First-principles data

formula, space group, system, functional, remark, result
an extra Zn atom in phosphosilicate glass with one P to eight Si, -, "charge +1, Fermi level at mid-gap, mean over cells' lowest sites", r2SCAN, not checked against measurements; the glass is a bond-switching model, solution energy with bulk zinc as the reference state 1.63 eV; formation energy with μ_Zn set to the energy of an isolated Zn atom 0.15 eV
a-HfSiO4, -, "one triplet O2 molecule, most stable site in a single supercell, center 2.65 Å from the nearest unperturbed host atom, shortest guest–host distance d(O–O) = 2.74 Å", r2SCAN+rVV10, not checked against measurements; a learned potential made the glass; the search can miss sites where the gas takes an electron or reacts, "incorporation energy E_inc (free-gas reference, negative means bound) -0.17 eV; zero-point energy (ZPE) contribution to the energy of solution 0.04 eV"
amorphous carbon-doped silicon oxide (SiCOH) with a methyl/Si molar ratio of one third (represented by Si30C10O55H30), -, "one NO molecule, most stable site in a single supercell, center 2.87 Å from the nearest unperturbed host atom, shortest guest–host distance d(O–H) = 2.79 Å", r2SCAN+rVV10, not checked against measurements; the glass is a bond-switching model; the search can miss sites where the gas takes an electron or reacts, "incorporation energy E_inc (free-gas reference, negative means bound) -0.30 eV; zero-point energy (ZPE) contribution to the energy of solution 0.02 eV"
a-Al3O3N, -, "one H2O molecule, most stable site in a single supercell, center 2 Å from the nearest unperturbed host atom, shortest guest–host distance d(H–O) = 1.42 Å", r2SCAN+rVV10, "not checked against measurements; a learned potential made the glass; bonds of the glass change; for the intact gas, which may also react with the glass", "incorporation energy E_inc (free-gas reference, negative means bound) -0.47 eV; zero-point energy (ZPE) contribution to the energy of solution 0.13 eV"
TiB2, No. 191, "Ti-site Cu, rich limits from the elemental reference phases or the onset of spontaneous vacancy formation, neglecting secondary compound phases", optB86b-vdW on r2SCAN geometries, not checked against measurements; may not be converged with the cell's size, heat of solution of bulk copper at the Ti-rich limit 5.07 eV; heat of solution of bulk copper at the B-rich limit 1.78 eV
single Mg impurity atom in low-density glassy SiO2, -, "charge state 0, averaged over the lowest-energy site in each cell", r2SCAN, not checked against measurements; the glass is a bond-switching model, solution energy with bulk magnesium as the reference state 0.31 eV; formation energy with μ_Mg set to the energy of an isolated Mg atom -1.40 eV
amorphous organosilicate dielectric (SiCOH) with a CH2 bridge fraction of 0.25 (model composition Si32C16O48H32), -, "one HF molecule, most stable site in a single supercell, center 2.44 Å from the nearest unperturbed host atom, shortest guest–host distance d(H–O) = 1.61 Å", r2SCAN+rVV10, not checked against measurements; the glass is a bond-switching model, "incorporation energy E_inc (free-gas reference, negative means bound) -0.65 eV; zero-point energy (ZPE) contribution to the energy of solution 0.07 eV"
Ti5Si3, No. 193, "Si-site Ag, rich limits from the elemental reference phases or the onset of spontaneous vacancy formation, neglecting secondary compound phases", r2SCAN, not checked against measurements, heat of solution of bulk silver at the Ti-rich limit 0.84 eV; heat of solution of bulk silver at the Si-rich limit 3.01 eV
TiAl3, No. 139, "Al-site In, lowest-energy inequivalent site, rich limits bounded by the elemental phases or spontaneous vacancy formation, competing compounds not considered", r2SCAN, not checked against measurements, heat of solution of bulk indium at the Ti-rich limit 0.16 eV; heat of solution of bulk indium at the Al-rich limit 0.74 eV
"germanium interstitial in hydrogenated silicon nitride glass (SiN:H), 20 at.% hydrogen", -, "q = +1, E_F = E_g/2 above the VBM, average of the lowest-energy sites of all cells", r2SCAN, not checked against measurements; the glass is a bond-switching model; the guest binds to a flaw of the glass in some cells, solution energy with bulk germanium as the reference state 2.71 eV; formation energy with μ_Ge set to the energy of an isolated Ge atom -1.16 eV
an extra Mo atom in amorphous Zn2SiO4, -, "charge +3, Fermi level at mid-gap, mean over cells' lowest sites", HSE06 on r2SCAN geometries, not checked against measurements; a learned potential made the glass, formation energy with μ_Mo set to the energy of an isolated Mo atom -6.26 eV
Ti3SiC2, No. 194, W interstitial, r2SCAN, not checked against measurements, impurity formation energy of W with μ_W = E_bulk(W) 2.65 eV